Calculated properties

With r2SCAN molecular dynamics, we obtain for the recoil ejection of SiHCl2 from the surface of Si(110), with one H on each top Si atom, then modified (added HCl: 3.2 per nm²) (kick along the outward normal to the group SiHCl2 as a whole, which has 1 Si-Si bond to the surface and whose Si lies 1.43 Å below the highest atom, 1.25 nm² cell at 0 K, one trajectory after a recoil of 5.125 eV) a vertical displacement of SiHCl2 at 18.39 fs of 0.560 Å, a vertical displacement of SiHCl2 at 35.99 fs of 1.04 Å, a vertical displacement of SiHCl2 at 55.79 fs of 1.51 Å, a vertical displacement of SiHCl2 at 82.19 fs of 2.02 Å and a vertical displacement of SiHCl2 at 117.39 fs of 2.52 Å.